First-principles data

## LaO₆PtSb [P312, trigonal], (112̄0) slab, 5.3 Å film
vdW-DF2 results
electron affinity: 5.55 eV

## Cd₂GeSe₄ [I4̄2m, tetragonal], (101) slab, 21.0 Å film
hybrid DFT (HSE06) results
ionization potential: 6.46 eV